Simulation summary

| Compound | Space group | System | Theory | Remark | Result |
|---|---|---|---|---|---|
| zinc-blende GeSi | F-43m | Cr on Si's site, ordered model, neutral, 2 unpaired electrons, 1e20 defects/cm³ | HSE06 (partly with r²SCAN force constants) + T-matrix and Boltzmann transport | the same calculation in r2SCAN missed its lab check; leaves out scattering by the defect's spin or reorientation; from a small supercell, whose images affect the defect strongly; the real, disordered material conducts heat much less well | average phonon-defect scattering rate at 0.5 THz due to force-constant changes only 0.032 ns⁻¹; average phonon-defect scattering rate at 1 THz due to force-constant changes only 0.59 ns⁻¹; average phonon-defect scattering rate at 1.5 THz due to force-constant changes only 4.3 ns⁻¹; average phonon-defect scattering rate at 2 THz due to force-constant changes only 70 ns⁻¹; average phonon-defect scattering rate at 3 THz due to force-constant changes only 98 ns⁻¹; average phonon-defect scattering rate at 4 THz due to force-constant changes only 74 ns⁻¹ |
| gas-phase dissociative electron attachment e⁻ + GaCl2(OMe) → GaCl2⁻ + OCH3 | - | - | B2GP-PLYP-D3(BJ)//ωB97X-D3(BJ) | not checked against measurements | thermochemical threshold Eth(0 K) 0.67 eV |
| ferroelectric Pca21-phase Hf₀.₂₅Zr₀.₇₅O₂ with uncompensated V_O (1.56% of O sites) | - | fully relaxed, one Zr₂₄Hf₈O₆₃ SQS, lowest unconstrained polarization switching pathway found for 32 f.u. | r²SCAN+rVV10 | not checked against measurements; a path that begins at a vacancy wasn't tried | ferroelectric switching energy barrier 49.3 meV per formula unit |
| gas-phase ion-pair formation e⁻ + AlMe2(CF3) → AlMe(CF3)⁺ (rearranged) + CH3⁻ + e⁻ | - | - | CCSD(T)//ωB97X-D3(BJ) | not checked against measurements | thermochemical threshold Eth(0 K) 9.28 eV |
| *(CH₃)₃CNH₂ → *CH₃C(CH₃)CH₃ + *NH₂ on β-Mo₂N(001) (Mo/N-terminated) | - | - | harmonic transition-state theory on optB88-vdW//rev-vdW-DF2 | the same calculation in rev-vdW-DF2 missed its lab check on barriers | log10 of the forward rate constant in s⁻¹ at 200 °C 1.0; log10 of the forward rate constant in s⁻¹ at 300 °C 3.1; log10 of the forward rate constant in s⁻¹ at 400 °C 4.6; log10 of the reverse rate coefficient in s⁻¹ per surface site at 300 °C, for unit coverages of the reacting species -0.3; log₁₀ of the surface reaction probability per collision from the gas phase at 300 °C -0.3 |
| H-covered Si(111) surface, apart from the reacting sites | - | reaction Ge2H6(g) → Ge2H5* + H* (dissociative adsorption) at two neighbouring top atoms (bare Si and bare Si), A = 1.15 nm² per surface cell | rev-vdW-DF2//r²SCAN+rVV10 | not checked against measurements | E_ads before reaction (negative = bound) -0.61 eV; energy of reaction, from isolated reactants to product -2.76 eV |
| ligand exchange reaction [In(H₂O)₆]³⁺ + C₂H₃N₄⁻ → [In(C₂H₄N₄)(OH)(H₂O)₄]²⁺ + H₂O in water | - | ligand, in any protonation state: 3-amino-1,2,4-triazole | ωB97M-V/SMD//B3LYP-D4 with no outer waters | this method missed its lab check; the method's mean absolute error on like measurements is 8.1 log units | log10 of the complex formation constant at 25 °C 21.7; standard free energy of reaction (ΔG°_r, 25 °C) -123.7 kJ mol⁻¹ |
| the gas-phase dissociative electron attachment e⁻ + SiHMe3 → SiHMe2⁻ + CH3 | - | - | CCSD(T)//ωB97X-D3(BJ) | not checked against measurements | thermochemical threshold Eth(0 K) 2.90 eV |
| gaseous ClCO | - | name: chloroformyl radical | ωB97M-V//ωB97X-D3(BJ) | - | Cl 3p character of the orbital vacated on vertical ionization 29 %; C 2p character of the orbital vacated on vertical ionization 23 %; O 2p character of the orbital vacated on vertical ionization 22 %; C 2s character of the orbital vacated on vertical ionization 22 %; r.m.s. radius of the orbital that loses an electron on vertical ionisation 1.5 Å |
| pristine Cu(111) | - | reaction C4H10O3P* + H2O → BuPO3H2 + OH* at a full inhibitor layer of butylphosphonic acid (bound by BuPO3H2 → PC4H10O3* + ½ H2; 5.4 per nm²), 1.48 nm² supercell, gas pressure 10 Pa | transition-state theory on rev-vdW-DF2//r²SCAN+rVV10 | r2SCAN+rVV10 missed its lab check on layers' densities and losses; other bonds change too | common logarithm of the rate coefficient for the reverse process (per second) at 250 °C 8.6; Arrhenius activation energy for product desorption into the gas phase at 250 °C 1.18 eV; lg(k_des/s⁻¹) for gaseous product desorption, T = 250 °C 9.6; log10 of the reaction probability at 250 °C -10.9 |
| cubic MgO (magnesium oxide) | Fm-3m | stretched along [111], otherwise unconstrained | DFT-r2SCAN | - | length of the most stretched Mg–O bond at 12.5% tensile strain 2.177 Å; length of the most stretched Mg–O bond at 15% tensile strain 2.197 Å |
| H-covered Si(001)-2×1 with rebonded SB steps | - | reaction Cl(g) + H* → HCl(g) (abstraction by a radical) at a surface Si atom that is rebonded to a step, A = 4.73 nm² per surface cell | RPBE//r²SCAN+rVV10 | not checked against measurements; an electron probably moves on adsorption; the surface has already gained unpaired spins | E_ads before reaction (negative = bound) -1.42 eV |